Within HSE06, W on Zr's site in monoclinic ZrO2 (P21/c) (charge 0, spin 1, about C1 symmetry, nucleus: Zr with 7 O at 2.06 to 2.26 Å, 3.45 Å from the atom with the most spin) (remark: hardly checked against measurements for such a metal; the isotropic part is numerically unsure by about 3 MHz; the isotropic part lacks core polarization) is found to have an isotropic ⁹¹Zr hyperfine coupling a of -5.28 MHz.